DFT results

When triclinic In-Ga-Sn compound In<sub>3</sub>Ga<sub>4</sub>Sn<sub>2</sub> (P-1, triclinic) is calculated with r²SCAN, the electrons per atom (filled shells, Ga 4p) is 2.0, the band centre from the Fermi level (filled shells, Ga 4p) is -3.78 eV, the electrons per atom (filled shells, Sn 5s) is 1.5, the band centre from the Fermi level (filled shells, Sn 5s) is -6.70 eV, the electrons per atom (filled shells, Sn 5p) is 2.3 and the band centre from the Fermi level (filled shells, Sn 5p) is -3.28 eV. When orthorhombic zirconium platinum silicide ZrPtSi (Pnma, orthorhombic) is calculated with r²SCAN, the electrons per atom (filled shells, Zr 4d) is 3.1, the band centre from the Fermi level (filled shells, Zr 4d) is -2.67 eV, the electrons per atom (filled shells, Pt 5d) is 8.9, the band centre from the Fermi level (filled shells, Pt 5d) is -4.49 eV, the electrons per atom (filled shells, Si 3p) is 3.0 and the band centre from the Fermi level (filled shells, Si 3p) is -4.03 eV. We ran r²SCAN on trigonal rubidium sodium gallium fluoride Rb<sub>3</sub>Na<sub>2</sub>GaF<sub>9</sub> (P-3m1, trigonal) and found that its electrons per atom (filled shells, F 2p) is 5.7 and its band centre from the Fermi level (filled shells, F 2p) is -1.19 eV. When BiAl₂Te₄ (P4/nnc) is calculated with r2SCAN+rVV10, the electrons per atom (filled shells, Bi 6s) is 2.0, the band centre from the valence band top (filled shells, Bi 6s) is -10.43 eV, the electrons per atom (filled shells, Bi 6p) is 2.7, the band centre from the valence band top (filled shells, Bi 6p) is -2.55 eV, the electrons per atom (filled shells, Al 3p) is 1.8 and the electrons per atom (filled shells, Te 5s) is 1.7. We ran r²SCAN on tetragonal lanthanum scandium boride LaScB<sub>12</sub> (P4/mmm, tetragonal) and found that its electrons per atom (filled shells, B 2p) is 2.5 and its band centre from the Fermi level (filled shells, B 2p) is -5.89 eV. When CaLaCuSn (F-43m) is calculated with r²SCAN, the electrons per atom (filled shells, La 5d) is 2.4, the band centre from the Fermi level (filled shells, La 5d) is -2.31 eV, the electrons per atom (filled shells, La 4f) is 0.2, the band centre from the Fermi level (filled shells, La 4f) is -1.40 eV, the electrons per atom (filled shells, Cu 3d) is 9.8 and the band centre from the Fermi level (filled shells, Cu 3d) is -2.76 eV. We ran r2SCAN+rVV10 on TlInAl2Br8 (R-3) and found that its electrons per atom (filled shells, Tl 6s) is 2.0, its band centre from the valence band top (filled shells, Tl 6s) is -3.96 eV, its electrons per atom (filled shells, Tl 6p) is 0.6, its electrons per atom (filled shells, In 5s) is 2.0, its band centre from the valence band top (filled shells, In 5s) is -1.99 eV and its electrons per atom (filled shells, In 5p) is 0.7. When rhombohedral CaRb<sub>2</sub>P<sub>2</sub>O<sub>6</sub> (R-3m, rhombohedral) is calculated with r²SCAN, the electrons per atom (filled shells, Rb 4p) is 6.0, the band centre from the valence band top (filled shells, Rb 4p) is -9.29 eV, the electrons per atom (filled shells, P 3p) is 1.5, the band centre from the valence band top (filled shells, P 3p) is -5.23 eV, the electrons per atom (filled shells, O 2p) is 5.1 and the band centre from the valence band top (filled shells, O 2p) is -2.85 eV.